Calculated properties

Co$_3$CaB$_2$ [P6/mmm] by PBEsol+DMFT -> highest long-lived on-site d-electron moment in the paramagnetic (PM) phase 0.139 μ_B, maximum instantaneous local moment of a d shell 1.371 μ_B, quasiparticle mass enhancement factor m*/m$_b$ 1.347
Mo$_2$Ge [P$\bar{3}$m1] by PBEsol+DMFT -> highest long-lived on-site d-electron moment in the paramagnetic (PM) phase 0.099 μ_B, maximum instantaneous local moment of a d shell 1.744 μ_B, quasiparticle mass enhancement factor m*/m$_b$ 1.112
L12 Rh$_3$V, uniaxially strained by -1.5% along [111] by PBEsol+DMFT -> highest long-lived on-site d-electron moment in the paramagnetic (PM) phase 0.127 μ_B, maximum instantaneous local moment of a d shell 1.853 μ_B, quasiparticle mass enhancement factor m*/m$_b$ 1.198
FeGe$_2$ (iron digermanide) [I4/mcm] by PBEsol+DMFT -> highest long-lived on-site d-electron moment in the paramagnetic (PM) phase 0.917 μ_B, maximum instantaneous local moment of a d shell 1.895 μ_B, quasiparticle mass enhancement factor m*/m$_b$ 2.584
AgAu$_4$Ni [P4/mmm] by PBEsol+DMFT -> highest long-lived on-site d-electron moment in the paramagnetic (PM) phase 0.375 μ_B, maximum instantaneous local moment of a d shell 1.006 μ_B, quasiparticle mass enhancement factor m*/m$_b$ 1.737
CuTi$_3$Zr$_3$Se$_2$ [P$\bar{6}$2m] by PBEsol+DMFT -> highest long-lived on-site d-electron moment in the paramagnetic (PM) phase 0.136 μ_B, maximum instantaneous local moment of a d shell 1.640 μ_B, quasiparticle mass enhancement factor m*/m$_b$ 1.133
SnPd$_3$ [R$\bar{3}$m] by PBEsol+DMFT -> highest long-lived on-site d-electron moment in the paramagnetic (PM) phase 0.000 μ_B, maximum instantaneous local moment of a d shell 0.674 μ_B, quasiparticle mass enhancement factor m*/m$_b$ 1.027
PtV2S4Se2 [C2/m], on the lattice of PtNb2S4Se2 by PBEsol+DMFT -> highest long-lived on-site d-electron moment in the paramagnetic (PM) phase 0.094 μ_B, maximum instantaneous local moment of a d shell 1.768 μ_B, quasiparticle mass enhancement factor m*/m$_b$ 1.118
Co$_2$CsP$_2$ [I4/mmm] by PBEsol+DMFT -> highest long-lived on-site d-electron moment in the paramagnetic (PM) phase 0.107 μ_B, maximum instantaneous local moment of a d shell 1.391 μ_B, quasiparticle mass enhancement factor m*/m$_b$ 1.217
Ti$_5$ZrN$_6$ [P$\bar{3}$m1] by PBEsol+DMFT -> highest long-lived on-site d-electron moment in the paramagnetic (PM) phase 0.085 μ_B, maximum instantaneous local moment of a d shell 1.423 μ_B, quasiparticle mass enhancement factor m*/m$_b$ 1.161
Cu2STe [P-4m2], +0.8% biaxial strain in the (100) plane by PBEsol+DMFT -> highest long-lived on-site d-electron moment in the paramagnetic (PM) phase 0.012 μ_B, maximum instantaneous local moment of a d shell 0.425 μ_B, quasiparticle mass enhancement factor m*/m$_b$ 1.010
Pd$_5$Ti$_3$ [P4/mmm] by PBEsol+DMFT -> highest long-lived on-site d-electron moment in the paramagnetic (PM) phase 0.184 μ_B, maximum instantaneous local moment of a d shell 1.609 μ_B, quasiparticle mass enhancement factor m*/m$_b$ 1.182
Zr3RuPt2 [P4/mmm] by PBEsol+DMFT -> highest long-lived on-site d-electron moment in the paramagnetic (PM) phase 0.050 μ_B, maximum instantaneous local moment of a d shell 1.480 μ_B, quasiparticle mass enhancement factor m*/m$_b$ 1.024
PtMn$_5$ [Cmmm] by PBEsol+DMFT -> highest long-lived on-site d-electron moment in the paramagnetic (PM) phase 1.793 μ_B, maximum instantaneous local moment of a d shell 2.646 μ_B, quasiparticle mass enhancement factor m*/m$_b$ 3.274
TiSi (titanium monosilicide) [Cmcm] by PBEsol+DMFT -> highest long-lived on-site d-electron moment in the paramagnetic (PM) phase 0.000 μ_B, maximum instantaneous local moment of a d shell 1.641 μ_B, quasiparticle mass enhancement factor m*/m$_b$ 1.146
V$_2$S$_3$ (vanadium(III) sulfide) [R$\bar{3}$c] by PBEsol+DMFT -> highest long-lived on-site d-electron moment in the paramagnetic (PM) phase 0.803 μ_B, maximum instantaneous local moment of a d shell 2.008 μ_B, quasiparticle mass enhancement factor m*/m$_b$ 2.015